Computed values

Compound & Space group & System & Functional & Remark & E_surf [J m-2] \\
\hline
Co3Ni6Pd & P21/m & (010) facet, 3.5 Å slab & HISS & doubtful: it includes the strain energy of another functional's geometry & 1.36 \\
Ag7Cu3 & Amm2 & (010) facet, 7.9 Å slab & GGA-PBEsol & - & 1.21 \\
V10Co & C2/m & (110) surface, 7.7 Å film & GGA-PBEsol & - & 3.12 \\
VCo3Ga2 & P4/mmm & (110) surface, 11.4 Å film & vdW-DF2 & doubtful: it includes the strain energy of another functional's geometry & 1.04 \\